Simulation summary

- β-Si3N4, H_i–P_Si complex, charge +1, spin 1/2, about C1 symmetry, nucleus: N with 3 Si at 1.73 to 1.75 Å, 2.41 Å from the atom with the most spin: HSE06 (remark: this charge is never the stable one) smallest-magnitude principal value of the ¹⁴N hyperfine tensor 2.79 MHz, ¹⁴N principal hyperfine coupling constant (middle by magnitude) 2.81 MHz, ¹⁴N hyperfine A-tensor eigenvalue with the largest absolute value 11.3 MHz, core spin-polarisation contribution to the ¹⁴N Fermi contact term -2.59 MHz
- wurtzite GaN, F_i–F_i complex, charge -1, spin 1/2, about Cs symmetry, nucleus: N with 4 Ga at 1.92 to 1.97 Å, 2.76 Å from the atom with the most spin: HSE06 smallest-magnitude principal value of the ¹⁴N hyperfine tensor 0.79 MHz, ¹⁴N principal hyperfine coupling constant (middle by magnitude) 0.96 MHz, ¹⁴N hyperfine A-tensor eigenvalue with the largest absolute value 4.46 MHz, core spin-polarisation contribution to the ¹⁴N Fermi contact term -0.88 MHz